With LDA on r2SCAN+rVV10 geometries, we obtain for the short-circuited Ir/PbTiO3/Ir heterostructure (tetragonal P4mm film, all layers (001)-oriented) (16 cation layers, TiO2 below, PbO above, fcc Ir lattice-matched to the film, abrupt interfaces, monodomain, polarization oriented away from the top interface) (remark: not checked against measurements; carriers spilled into the film in r2SCAN+rVV10, so barriers and fields reflect a pinned band edge, not the interface) an out-of-plane electric field in the film (negative if it opposes the polarization) of -3.3 MV/cm.
Calculations on the point defect Pt_{Ge} in Ge4SeS3 [P-1, #2] (ordered alloy, 2i site coordinated by 2 S and 1 Se, mean distance 2.48 Å) with HSE06 (remark: a charge may not be stable; a further charge may be stable) yield a highest stable charge of 1 e.